Simulation summary

Calculations on Mo_{i} in α-Al2O3 (R-3c) (charge +1, spin 1/2, about Ci symmetry, nucleus: Al with 6 O at 1.83 to 2.00 Å, 2.85 Å from the atom with the most spin, mean of 2 alike) with PBEsol on HSE06 geometries yield a Voronoi atomic spin population ρ of 0.006 electrons.
With PBE0-D3(BJ) on r2SCAN+rVV10 geometries, we obtain for the reaction Ge-Se + H2 → Ge-H + H-Se of one molecule with one Ge-Se bond in non-crystalline GeSe (cleavage of one 2.53 Å bond selected for a low-lying TS, attacked Ge coordinated to 2 Se and 1 Ge, departing Se to 2 Ge, bond angle 99° at that Se) (remark: barely checked against measurements; a learned potential made the glass; probably about 0.2 eV too low, to judge by coupled cluster on molecules; the highest of 2 saddles; a higher saddle may lie on the way) a barrier height ΔE‡ relative to the infinitely separated molecule and glass of 0.93 eV and a barrier to reaction from the molecule's energetically most favourable state beside the bond of 0.99 eV.
With HSE06 (relaxed in HSE06), we obtain for H at an interstitial site in amorphous In-Mg oxide (In:Mg = 5:1 at. ratio) (remark: a learned potential made the glass; not checked against measurements; the RPA puts such levels lower in energy; some of its traps are shallow in r2SCAN, and may ionise in a larger cell) a standard deviation over samples of the +1/-1 transition level, between each charge's most stable site of 0.14 eV.
Calculations on the elementary step H2O* → OH* + H* on the Ir(111) surface precovered by 2.5 Me-amd nm⁻² (1.61 nm² cell, Me-amd: N,N'-dimethylacetamidinate) with RPBE//rev-vdW-DF2 (remark: not checked against measurements) yield an energy of reaction with all species adsorbed separately of 0.62 eV.
With HSE06, we obtain for a (Si2Ga)≡N• dangling bond near the Si3N4/polar Al0.25Ga0.75N interfaces (interface 1, a-Si3N4 on the metal face of Al0.25Ga0.75N(0001), 1.3 Å into the Si3N4) (remark: one site in one model; the carrier is trapped on other atoms nearby; this method missed its lab check; includes rebonding) an ε_vert(0→-1) − E_VBM(Al0.25Ga0.75N) of 3.06 eV, an E_rel (q: 0 → -1, after the vertical transition) of 1.80 eV and a ΔQ = (Σ m_i ΔR_i²)^½ between charge states 0 and -1 of 4.8 amu^½ Å.
With r²SCAN, we obtain for an additional S atom in a-Ti37Al27C36 (mean across supercells) (remark: not checked against measurements; a site's energy may be too low, if the glass itself settled; a cell of the glass isn't fully settled; the settled glass's own saddles weren't calculated, which makes the barrier unsure; a most stable site has a host atom moved to another place, and a lower one may have been missed; the glass itself settled at a site, which makes this unsure; a learned potential made the glass) a ZPVE correction to the diffusion activation energy of -0.02 eV.
Calculations on the reaction SiF4* → SiF3* + F* on Si-terminated Mo3Si(110) precovered with 14.8 F per nm² (1.35 nm² cell) with rev-vdW-DF2 (remark: this method missed its lab check on clean surfaces' barriers; the layer has a lower arrangement that the search missed; the barrier may be too high, as the path starts above the reactants' lowest state; the surface itself rearranges; counts from the reactant's rearranged layer; the top may be too high, as its layer is in a higher form than the reactant's; may include a further rebuilding of the surface) yield an E_a,app (from the gas-phase reactant) of 2.37 eV and a transition-state energy relative to that on the clean surface, both referenced to the gas phase of 1.94 eV.
With optB88-vdW//rev-vdW-DF2, we obtain for the reaction Ru(C2H5)Cp(CO)2* → Ru(cyclo[CCHCHCHCH])(C2H5)(CO)2* + H* on Ru(10-15) precovered with 8.9 CO per nm² (slab area 1.69 × 10⁻¹⁴ cm² per cell) (remark: the same calculation in rev-vdW-DF2 missed its lab check on clean surfaces' barriers; the barrier may be far too high, as the path may not begin at the reactant's lowest pose; it binds differently on the clean surface) a transition-state energy relative to that on the clean surface, both referenced to the gas phase of 1.96 eV.